Crystal & Space group & Case & Theory & Result \\
\hline
trigonal V$_2$Cr$_4$C$_3$N$_3$ & P3m1 & - & DFT-PBEsol & wavenumber of the lowest-lying optical phonon at the Brillouin zone centre (negative if imaginary) 131.1 cm^-1 \\
monoclinic Ag$_2$AlGaO$_4$ & P2/m & - & DFT-PBEsol & wavenumber of the lowest-lying optical phonon at the Brillouin zone centre (negative if imaginary) 88.87 cm^-1 \\
hexagonal SrHOBr & P6$_3$mc & - & optB88-vdW & wavenumber of the lowest-lying optical phonon at the Brillouin zone centre (negative if imaginary) 31.18 cm^-1 \\
orthorhombic Al$_7$P$_3$AsSb$_3$ & Imm2 & - & PET-OMAD-S (machine-learned potential) & wavenumber of the lowest-lying optical phonon at the Brillouin zone centre (negative if imaginary) -79.74 cm^-1 \\
tetragonal Pb$_2$GeO$_4$ & I4/mmm & - & DFT-PBEsol & wavenumber of the lowest-lying optical phonon at the Brillouin zone centre (negative if imaginary) -68.77 cm^-1; mean electronic dielectric constant ε$_∞$ 7.134; strong-absorption edge at α = 10 × 10⁴ cm⁻¹ 2.712 eV; spectral reflectance at 589 nm 26.06 %; refractive index at a wavelength of 589 nm 3.086; k at 589 nm 0.001 \\
tetragonal C$_5$H$_{12}$Te$_4$ & I$\bar{4}$ & - & rVV10 & wavenumber of the lowest-lying optical phonon at the Brillouin zone centre (negative if imaginary) 33.45 cm^-1 \\
monoclinic Mg$_2$Nb$_3$O$_8$ & C2/m & - & MACE-MPA-0 (machine-learned potential) & wavenumber of the lowest-lying optical phonon at the Brillouin zone centre (negative if imaginary) -25.73 cm^-1 \\
C2H3AuClN & P21/m & at 0.5 GPa & rVV10 & wavenumber of the lowest-lying optical phonon at the Brillouin zone centre (negative if imaginary) 25.53 cm^-1 \\